{"compound": "Si(100)-p(2×2) (clean, buckled dimers)", "system": "band of the Hf-N stretch of N bonded to two C and Hf (mixed with the rock of CH3 bonded to C; 2 modes per cell) at the reacting site after the step Hf(NEtMe)4 → Hf(NEtMe)3* + NEtMe*, cell area 1.2 nm²", "method": "GGA-PBEsol", "remark": "the product may have lower forms", "intensity-weighted band center in the harmonic approximation [cm^-1]": 565}
{"compound": "α-cristobalite SiO2(101) with 4.9 single silanols per nm²", "system": "band of the torsion of OH bonded to Si (mixed with the bend of OH bonded to Hf; the lower in wavenumber of 2 such; one mode per cell) at the reacting site after the step Hf-O-H* + InMe3 → Hf-O-InMe2* + CH4 (earlier: HfCl4 binds at O-H and loses Cl as HCl, then H2O replaces the grafted group's Cl with OH, releasing HCl (three times)), 1.6 nm² cell", "method": "rev-vdW-DF2", "remark": "such values missed their lab check in r2SCAN+rVV10; the product may have lower forms", "harm. freq. [cm^-1]": 776}
{"compound": "amorphous InGaZnO4 with 6.9 OH per nm²", "system": "band of the W-F stretch of F bonded to W (the 2nd highest in wavenumber of 3 such; one mode per cell) at the reacting site before the step O-WF5* + H2O → O-WF4(OH)* + HF (earlier: WF6 binds at O-H and loses F as HF), 1.2 nm² cell", "method": "rev-vdW-DF2", "remark": "such values missed their lab check in r2SCAN+rVV10; one small patch, and a learned potential made the glass", "harm. freq. [cm^-1]": 598}
{"compound": "amorphous HfO₂ slab bearing 6.7 OH per square nanometer of surface", "system": "band of the Si-O stretch of O bonded to Hf and Si (one mode per cell) at the reacting site after the step O-H* + SiMe3(NMe2) → O-SiMe3* + HNMe2, cell area 1.2 nm²", "method": "r2SCAN+rVV10", "remark": "such values missed their lab check in r2SCAN+rVV10; one small patch, and a learned potential made the glass; the product may have lower forms", "harm. freq. [cm^-1]": 962, "ν̃_harm with H replaced by ²H [cm^-1]": 950}
{"compound": "2H-MoS2", "space_group": "P63/mmc", "system": "C on S's site next to N on S's site, 2H polytype, at the measured lattice, charge -1, C3v symmetry, local vibrational mode: the 2nd highest of 4, shared by the defect's C and N", "method": "RPBE", "harm. freq. [cm^-1]": 686}
{"compound": "β-Si3N4(0001) with 6.0 NH2 and 6.0 NH per nm²", "system": "band of the N-H stretch of hydrogen-bonded NH2 bonded to Hf and Si (the higher in wavenumber of 2 such; one mode per cell) at the reacting site before the step N-HfCl2(NH2)* + NH3 → N-HfCl(NH2)2* + HCl (earlier: HfCl4 binds at N-H and loses Cl as HCl, then NH3 replaces the grafted group's Cl with NH2, releasing HCl), 1.5 nm² cell", "method": "GGA-PBEsol", "remark": "such values missed their lab check in r2SCAN+rVV10", "harm. freq. [cm^-1]": 3230}
{"compound": "clean Si₀.₅Ge₀.₅(001)-(2×1) surface", "system": "band of the rock of SiH2 bonded to C and Si (mixed with the motion of the slab's own bonds; Si-Si stretch of SiH2 bonded to C and Si; one mode per cell) at the reacting site after the step SiH3CH3(g) → SiH2CH3* + H* (at the two atoms of one dimer (bare Si and bare Si)), cell area 2.5 nm²", "method": "rev-vdW-DF2", "remark": "the product may have lower forms", "harm. freq. [cm^-1]": 434}
{"compound": "wurtzite gallium nitride", "system": "Li_Ga-Mg_Ga pair, charge -1, C1 but nearly Cs symmetry, local vibrational mode: the highest of 5, mostly of atoms other than the defect's Li, in a phonon gap", "method": "PBEsol at r2SCAN's lattice", "remark": "its lab check passed, but had no case like this", "harm. freq. [cm^-1]": 461}
{"compound": "pristine Ru(0001)", "system": "band of the symmetric stretch of H bonded to Ru and Si (mixed with the antisymmetric stretch of H bonded to Ru and Si; 2 modes per cell) at the reacting site before the step SiH3* → SiH2* + H* (earlier: SiH4 dissociates at its bond to H), cell area 1.0 nm²", "method": "GGA-PBEsol", "remark": "such values missed their lab check in r2SCAN+rVV10; other bonds also changed, which the equation doesn't show", "intensity-weighted band center in the harmonic approximation [cm^-1]": 1788}
{"compound": "monoclinic zirconia", "space_group": "P2₁/c, no. 14", "system": "Oᵢ-Oᵢ pair, charge -2, C1 symmetry, local vibrational mode: the only one, mainly a stretch of O-O", "method": "r²SCAN", "remark": "its lab check passed, but had no case like this", "harm. freq. [cm^-1]": 938, "harmonic frequency with ¹⁸O replacing ¹⁶O at both O sites of the defect [cm^-1]": 886}